- low-density amorphous InGaZnO₄ (5.24 g/cm³), In atom (bonded to 5 O; 3.99 Å from the defect) at an O vacancy (charge +2; the missing O was bonded to 2 In and 2 Zn; nearest metals Zn at 2.3 Å, In at 2.5 Å, Zn at 3.1 Å, Ga at 3.3 Å and In at 3.3 Å): HSE06 on r2SCAN geometries (remark: such values missed their lab check, which had only other elements; a learned potential made the glass) QCC C_Q for In-115 209 MHz